- LaRu2Zn2C [P4/mmm]: PET-OMAD-S (machine-learned potential) shear modulus (Hill average) 75.85 GPa, Young's modulus (Hill average) 195.3 GPa, elastic constant C11 324.5 GPa, elastic constant C12 96.62 GPa, elastic constant C13 83.11 GPa, elastic constant C33 225.6 GPa
- TaNbPt4Al6 [I4/mmm]: PET-OMat-S (machine-learned potential) shear modulus (Hill average) 48.02 GPa, Young's modulus (Hill average) 128.8 GPa, elastic constant C11 195.6 GPa, elastic constant C12 125.0 GPa, elastic constant C13 122.9 GPa, elastic constant C33 132.2 GPa
- intermetallic NbRhIr2 [P4/mmm, tetragonal]: SevenNet-l3i5 (machine-learned potential) shear modulus (Hill average) 88.67 GPa, Young's modulus (Hill average) 241.3 GPa, elastic constant C11 387.4 GPa, elastic constant C12 232.2 GPa, elastic constant C13 244.9 GPa, elastic constant C33 373.0 GPa
- Zr4TiV3As4 [C2/m]: PET-MAD-S 1.6 (machine-learned potential) shear modulus (Hill average) 65.72 GPa, Young's modulus (Hill average) 168.2 GPa, highest zone-centre vibration of the computed cell 313.6 cm⁻¹, energy of mixing from ZrTiAs and ZrVAs in the I4/mmm structure -6.558 meV/atom, Poisson's ratio (Hill average) 0.280, longitudinal speed of sound in a polycrystal 5.521 km/s
- intermetallic YPd4Ag [F-43m, cubic]: PET-OMat-S (machine-learned potential) shear modulus (Hill average) 45.29 GPa, Young's modulus (Hill average) 120.9 GPa, elastic constant C11 169.3 GPa, elastic constant C12 98.52 GPa, elastic constant C44 53.43 GPa, Poisson's ratio (Hill average) 0.335
- calcium platinum silicide (Ca2Pt3Si) [R-3m, rhombohedral]: MACE-MPA-0 (machine-learned potential) shear modulus (Hill average) 54.26 GPa, Young's modulus (Hill average) 141.7 GPa, elastic constant C11 208.9 GPa, elastic constant C12 73.60 GPa, elastic constant C13 73.95 GPa, elastic constant C33 231.1 GPa
- BaAgIBr2 [C2/m, monoclinic]: PET-OMat-S (machine-learned potential) shear modulus (Hill average) 6.96 GPa, Young's modulus (Hill average) 18.70 GPa, highest zone-centre vibration of the computed cell 134.4 cm⁻¹, energy of mixing from BaAgI3 and BaAgBr3 in the C2/m structure 11.10 meV/atom, Poisson's ratio (Hill average) 0.344, longitudinal speed of sound in a polycrystal 2.507 km/s
- Cs2Li2ZrSe4 [C222]: PET-OMAD-S (machine-learned potential) shear modulus (Hill average) 10.35 GPa, Young's modulus (Hill average) 25.62 GPa, Poisson's ratio (Hill average) 0.237, longitudinal speed of sound in a polycrystal 2.703 km/s, transverse speed of sound in a polycrystal 1.587 km/s, elastic Debye temperature 167.0 K
- silver calcium bromide (AgCa2Br5) [C2/c, monoclinic]: PBEsol shear modulus (Hill average) 8.64 GPa, Young's modulus (Hill average) 23.95 GPa, Poisson's ratio (Hill average) 0.385, longitudinal speed of sound in a polycrystal 3.178 km/s, transverse speed of sound in a polycrystal 1.373 km/s
- BaB2HfO6 [R-3, rhombohedral]: MACE-MPA-0+D3(BJ) (machine-learned potential) shear modulus (Hill average) 42.62 GPa, Young's modulus (Hill average) 111.8 GPa, elastic constant C11 227.1 GPa, elastic constant C12 69.48 GPa, elastic constant C13 64.25 GPa, elastic constant C33 105.5 GPa
- gallium niobium oxide (GaNbO4) [P21212, orthorhombic]: PET-OMAD-S (machine-learned potential) shear modulus (Hill average) 53.11 GPa, Young's modulus (Hill average) 144.7 GPa, Poisson's ratio (Hill average) 0.363, longitudinal speed of sound in a polycrystal 6.495 km/s, transverse speed of sound in a polycrystal 3.015 km/s, elastic Debye temperature 458.3 K
- Ti2Nb2CN3 [P4mm, tetragonal]: PET-OMAD-S (machine-learned potential) shear modulus (Hill average) 160.1 GPa, Young's modulus (Hill average) 403.2 GPa, elastic constant C11 468.8 GPa, elastic constant C12 235.6 GPa, elastic constant C13 126.0 GPa, elastic constant C33 597.9 GPa
- intermetallic CuSnBi [F-43m, cubic]: PBEsol shear modulus (Hill average) 13.42 GPa, Young's modulus (Hill average) 37.85 GPa, elastic constant C11 122.6 GPa, elastic constant C12 44.13 GPa, elastic constant C44 5.23 GPa, Poisson's ratio (Hill average) 0.410
- SrScTe3 [C2/m]: PBEsol shear modulus (Hill average) 12.95 GPa, Young's modulus (Hill average) 33.69 GPa, highest zone-centre vibration of the computed cell 216.3 cm⁻¹, Poisson's ratio (Hill average) 0.301, longitudinal speed of sound in a polycrystal 3.054 km/s, transverse speed of sound in a polycrystal 1.630 km/s
- intermetallic Hf2NiSn3 [R-3m, rhombohedral]: PBEsol shear modulus (Hill average) 47.54 GPa, Young's modulus (Hill average) 125.3 GPa, elastic constant C11 160.5 GPa, elastic constant C12 84.73 GPa, elastic constant C13 72.46 GPa, elastic constant C33 266.5 GPa
- calcium thallium telluride (CaTl2Te4) [Cccm, orthorhombic]: PET-OMAD-S (machine-learned potential) shear modulus (Hill average) 11.44 GPa, Young's modulus (Hill average) 30.26 GPa, Poisson's ratio (Hill average) 0.322, longitudinal speed of sound in a polycrystal 2.521 km/s, transverse speed of sound in a polycrystal 1.291 km/s, elastic Debye temperature 134.0 K
- Pb6S2Se3Te [P2/m, monoclinic]: PBEsol shear modulus (Hill average) 29.97 GPa, Young's modulus (Hill average) 75.78 GPa, Poisson's ratio (Hill average) 0.264, longitudinal speed of sound in a polycrystal 3.380 km/s, transverse speed of sound in a polycrystal 1.913 km/s, elastic Debye temperature 208.0 K
- barium lead molybdenum oxide (BaPbMo2O6) [Fm-3m, cubic]: PET-OMat-S (machine-learned potential) shear modulus (Hill average) 48.69 GPa, Young's modulus (Hill average) 132.0 GPa, highest zone-centre vibration of the computed cell 649.7 cm⁻¹, Poisson's ratio (Hill average) 0.356, longitudinal speed of sound in a polycrystal 5.374 km/s, transverse speed of sound in a polycrystal 2.542 km/s
- rubidium mercury selenide (Rb2HgSe) [Fm-3m, cubic]: SevenNet-0 (machine-learned potential) shear modulus (Hill average) 6.86 GPa, Young's modulus (Hill average) 18.17 GPa, elastic constant C11 23.15 GPa, elastic constant C12 14.15 GPa, elastic constant C44 9.10 GPa, Poisson's ratio (Hill average) 0.323
- zinc nitride (ZnN6) [C2, monoclinic]: PET-MAD-S 1.6 (machine-learned potential) shear modulus (Hill average) 8.04 GPa, Young's modulus (Hill average) 21.08 GPa, Poisson's ratio (Hill average) 0.310, longitudinal speed of sound in a polycrystal 3.447 km/s, transverse speed of sound in a polycrystal 1.807 km/s, elastic Debye temperature 247.4 K
- BaNb2O6 [C2/m]: PBEsol shear modulus (Hill average) 40.49 GPa, Young's modulus (Hill average) 105.3 GPa, highest zone-centre vibration of the computed cell 834.9 cm⁻¹, Poisson's ratio (Hill average) 0.301, longitudinal speed of sound in a polycrystal 5.330 km/s, transverse speed of sound in a polycrystal 2.845 km/s
- intermetallic Zr2V3Cr [R-3m, rhombohedral]: MACE-MPA-0 (machine-learned potential) (remark: doubtful: it relaxed to a cell whose proportions differ from the given one's by over 8%) shear modulus (Hill average) 33.62 GPa, Young's modulus (Hill average) 93.13 GPa, elastic constant C11 191.6 GPa, elastic constant C12 109.0 GPa, elastic constant C13 118.9 GPa, elastic constant C33 147.6 GPa
- intermetallic Zr8Co2NiPd [P422, tetragonal]: PET-OMat-S (machine-learned potential) shear modulus (Hill average) 18.52 GPa, Young's modulus (Hill average) 52.63 GPa, highest zone-centre vibration of the computed cell 205.8 cm⁻¹, energy of mixing from Zr4CoNi and Zr4CoPd in the I422 structure -5.994 meV/atom, Poisson's ratio (Hill average) 0.421, longitudinal speed of sound in a polycrystal 4.282 km/s
- silver vanadium telluride (Ag3VTe4) [P-43m, cubic]: PBEsol shear modulus (Hill average) 8.48 GPa, Young's modulus (Hill average) 22.48 GPa, elastic constant C11 38.22 GPa, elastic constant C12 13.14 GPa, elastic constant C44 6.49 GPa, highest zone-centre vibration of the computed cell 256.3 cm⁻¹